L12 AuCu3 (space group Pm-3m), on the lattice of PdCu3 by PET-OMAD-S (machine-learned potential) -> shear modulus (Hill average) 62.10 GPa, Young's modulus (Hill average) 169.0 GPa, elastic constant C11 250.2 GPa, elastic constant C12 177.8 GPa, elastic constant C44 89.11 GPa, Poisson's ratio (Hill average) 0.360; vs lab value: unstrained AuCu3 (L1_2, Pm-3m): C44 = 68 GPa (single crystal, 298 K); unstrained AuCu3 (Pm-3m): C12 = 138.3 GPa (single crystal); unstrained AuCu3 (fcc, Fm-3m): Young's modulus = 114.74 GPa (polycrystal); unstrained AuCu3 (fcc, Pm-3m): C11 = 190.7 GPa (single crystal, ordered)